Computed values

1. Hf2 La3 N6 [I4/mmm, tetragonal]: r2SCAN interband ε2 (3 eV) 4.0, interband ε2 (5 eV) 8.8
2. Al2 Ga8 La3 Ni1 [Pmmm, orthorhombic]: r2SCAN interband ε2 (0.5 eV) 32, interband ε2 (0.75 eV) 28, interband ε2 (1 eV) 31, interband ε2 (1.25 eV) 31, interband ε2 (1.5 eV) 28, interband ε2 (2 eV) 23
3. ScMgZr2 [P4mm]: r2SCAN interband ε2 (0.5 eV) 80, interband ε2 (0.75 eV) 54, interband ε2 (1 eV) 41, interband ε2 (1.25 eV) 35, interband ε2 (1.5 eV) 31, interband ε2 (2 eV) 21
4. Au3 Ba2 Mg1 [Fmmm, orthorhombic]: r2SCAN interband ε2 (3 eV) 4.8, interband ε2 (5 eV) 5.4
5. In2 Ni4 Sc1 Zr1 [P-6m2, hexagonal]: r2SCAN interband ε2 (3 eV) 15, interband ε2 (5 eV) 7.5
6. Ag1 Cl3 H4 N1 [P-4m2, tetragonal]: r2SCAN interband ε2 (0.5 eV) 9.1, interband ε2 (0.75 eV) 8.1, interband ε2 (1 eV) 3.1, interband ε2 (1.25 eV) 1.2, interband ε2 (1.5 eV) 1.7, interband ε2 (2 eV) 1.0
7. Ag6 In1 Mg8 [R-3, rhombohedral]: r2SCAN interband ε2 (0.5 eV) 85, interband ε2 (0.75 eV) 29, interband ε2 (1 eV) 23, interband ε2 (1.25 eV) 19, interband ε2 (1.5 eV) 16, interband ε2 (2 eV) 11
8. Cu2 La3 Rh7 [R-3m, rhombohedral]: r2SCAN interband ε2 (3 eV) 17, interband ε2 (5 eV) 8.3